DFT results

r²SCAN predicts that the (01-15) surface plane of Ge1 Pr2 Rh3 (space group R-3m, no. 166) has a surface energy of 1.37 J m-2.
r²SCAN predicts that the (010) surface plane of Ca3 Ga9 Ni2 (space group Immm, no. 71) (NSP calculation) has a surface energy of 0.94 J m-2.
r²SCAN predicts that the (11-4) surface plane of Au1 Ga3 Mg3 (space group C2/m, no. 12) has a surface energy of 0.75 J m-2.
r²SCAN predicts that the (401) surface of Fe13Ge2 (space group C2/m) has a surface energy of 2.26 J m-2.
r²SCAN+rVV10 predicts that the (110) surface plane of Au2 Ba1 Zn2 (space group I4/mmm, no. 139) has a surface energy of 0.90 J m-2.
r²SCAN predicts that the (311) surface plane of spinel NiRh2S4 has a surface energy of 1.01 J m-2.
r²SCAN gives the (1-21) surface plane of Ag8 Ga7 S8 Sb1 Se8 (space group P1, no. 1) a surface energy of 0.34 J m-2.
r²SCAN+rVV10 gives the (100) surface plane of Cd1 Se1 Te4 Zn4 (space group Imm2, no. 44) a surface energy of 0.44 J m-2.
r²SCAN predicts that the (02-21) surface plane of Ge1 O8 Si3 (space group P3_221, no. 154) has a surface energy of 1.60 J m-2.
r²SCAN+rVV10 gives the (101) surface plane of In1 Se1 Y2 (space group Cmcm, no. 63) a surface energy of 0.90 J m-2.
r²SCAN predicts that the (131) surface plane of H2 Sn1 Sr3 (space group Cmcm, no. 63) (remark: perhaps lowered by a distortion) has a surface energy of 0.59 J m-2.
r²SCAN predicts that the (0001) surface plane of Ag6 Pd7 (space group R-3m, no. 166) has a surface energy of 1.12 J m-2.
r²SCAN predicts that the (010) surface plane of monoclinic Cu2SnS3 has a surface energy of 0.44 J m-2.
r²SCAN+rVV10 gives the (10-13) surface plane of Ga1 Ge2 Sr1 (space group P-3m1, no. 164) a surface energy of 0.80 J m-2.
r²SCAN+rVV10 gives the (10-1) surface plane of Na1 Se4 Tl3 (space group P2/c, no. 13) a surface energy of 0.35 J m-2.
r²SCAN predicts that the (210) surface plane of B2 Hf1 Ru1 (space group Pnma, no. 62) has a surface energy of 2.74 J m-2.